When a boron-for-gallium substitution paired with a beryllium-for-gallium substitution (BGa–BeGa) in α-GaN (charge 0, spin 1/2, about Cs symmetry, nucleus: B with 4 N at 1.60 to 1.67 Å, part of the defect, 1.6 Å from the atom with the most spin) is calculated with HSE06, the nuclear quadrupole coupling constant of ¹¹B is 0.29 MHz, the η_EFG is 0.30, the Voronoi atomic spin population ρ is -0.013 electrons, the local s-channel spin population (PAW-sphere projection) is -0.005 electrons and the atomic p spin population ρp (PAW sphere) is -0.015 electrons. When a sulfur-for-oxygen substitution paired with a scandium-for-hafnium substitution (SO–ScHf) in monoclinic HfO2 in P2_1/c, no. 14 (defect charge +3, O site with CN = 3, host d(O–Hf) = 2.04–2.14 Å) is calculated with r2SCAN, the Bader atomic charge at a single O site (distance to defect centre: 3.7 Å) is -1.34 e, the Bader atomic charge at a single Hf site (distance to defect centre: 3.8 Å) is 2.62 e and the Bader atomic charge at a single O site (distance to defect centre: 5.0 Å) is -1.32 e. We ran r²SCAN on HSE06 geometries on Hf on Ge's site next to N on O's site in α-quartz GeO2 in P3121 (charge +1, spin 1, about C1 symmetry, nucleus: O with 1 Ge at 1.73 Å and 1 Hf at 1.90 Å, 2.88 Å from the atom with the most spin) (remark: in a test radical the isotropic part was over 25% off the all-electron value) and found that its isotropic part of the ¹⁷O hyperfine tensor is -1.35 MHz and its uniaxial hyperfine constant b of the oxygen-17 nucleus (A∥ = a + 2b) is -1.59 MHz. When the reaction Ru(tmm)(CO)3* → Ru(CO)3* + tmm* on Al-terminated RuAl(100) precovered with 6.2 CH3 per nm² (1.61 nm² cell, tmm: trimethylenemethane) is calculated with harmonic transition-state theory on RPBE//rev-vdW-DF2 (remark: a lower path may have been missed; DFT didn't follow the whole path; the saddle is mainly another motion than the bond's breaking; may be too fast, as any rise to the separated fragments isn't counted; the reactant is unbound in this method, so this means little), the log₁₀ of the forward rate constant kf (s⁻¹) at 200 °C is -22.9, the log₁₀ of the forward rate constant kf (s⁻¹) at 300 °C is -17.0 and the log₁₀ of the forward rate constant kf (s⁻¹) at 400 °C is -12.8.